Crystal & Symmetry & Theory & Conduction-band effective mass [m₀] \\
\hline
C₁₆H₂₀Mo₆N₆NiO₂₂ & P-1 & r2SCAN+rVV10 & 2.40 \\
CaTi₂O₅ & C2 & r²SCAN & 1.20 \\
LiTlPaSe₃ & P2₁/m & r2SCAN+rVV10 & 5.90 \\
TlZnAlF₆ & Imma & r²SCAN & 1.30 \\
CCl2F2 & Fdd2 & r2SCAN+rVV10 & 3.20 \\
RuSeS & Pmn2₁ & r²SCAN & 0.59 \\
LiMg2AlS4 & Pmn21 & r²SCAN & 0.32 \\
ZnGeSe₂ & P3m1 & r2SCAN+rVV10 & 0.29 \\
C36H16F10O2 & P-1 & r2SCAN+rVV10 & 1.20 \\
Rb₅SiO₄(OH) & C2/m & r²SCAN & 0.48 \\
Ce₂VO₂Se₂ & C2/m & r²SCAN & 4.10 \\
Na₂PdS₂ & Immm & r²SCAN & 0.45 \\